| compound | case | method | IAO net charge q(Cd) [e] | IAO-based charge of coordinated citrate [e] | mean IAO partial charge on the H₂O ligands [e] | charge of the most positive hydrogen atom in the intrinsic atomic orbital basis [e] |
|---|---|---|---|---|---|---|
| water-solvated [Cd(C6H6O7)(H2O)3] complex | distorted octahedral, singlet, ligand bound by 1 alcohol OH and 2 carboxyl O, protonated at carboxyl O and coordinated alcohol O; ligand, in any protonation state: citrate | ωB97M-V/SMD//B3LYP-D4 with no outer waters | 1.59 | -1.79 | 0.07 | 0.435 |